Simulation summary

Calculations on Co(AsF6)F2 (P-1) with r2SCAN+U yield a net magnetic moment of 0.00 μB/atom.
Calculations on Mg₂AlTaN₄ (P2/m) with HSE yield a net magnetic moment of 0.00 μB/atom.
Calculations on LiMn₂ReO₆ (R3) with PBE+U yield a net magnetic moment of 0.00 μB/atom.
With r2SCAN+rVV10, we obtain for Ta4SiTe4 (Ibam) a net magnetic moment of 0.00 μB/atom.
Calculations on Y₂NiCoO₆ (P2₁/c) with r2SCAN+U yield a net magnetic moment of 0.30 μB/atom.
With r2SCAN+rVV10, we obtain for Y₈P₃I₈ (P2/m) a net magnetic moment of 0.00 μB/atom.
Calculations on Th2AlH4 (I4/mcm) with r²SCAN yield a net magnetic moment of 0.00 μB/atom.
Calculations on Ti₉V₃Ga₄ (R32) with GGA-PBEsol yield a net magnetic moment of 0.00 μB/atom.
With HSE, we obtain for AgYTe2 (R-3m) a net magnetic moment of 0.00 μB/atom.
Calculations on Sr₄Mn₄O₁₁ (Amm2) with r2SCAN+U yield a net magnetic moment of 0.00 μB/atom.
With HSE, we obtain for cubic Cu₂Se a net magnetic moment of 0.00 μB/atom.
Calculations on LaRhH₆ (R3̄m) with r²SCAN yield a net magnetic moment of 0.00 μB/atom.